{"compound": "La2Cr2CSi2", "space_group": "I4/mmm", "system": "(100) surface, 7.9 Å film", "method": "r²SCAN", "work function [eV]": 2.95}
{"compound": "ordered Hf0.5Zr0.5Zn2", "space_group": "F-43m, cubic", "system": "neutral missing zirconium atom, 24-atom supercell, referenced to the pure elements", "method": "HSE06", "remark": "doubtful: it includes the strain energy of another functional's geometry", "defect formation energy [eV]": 1.49}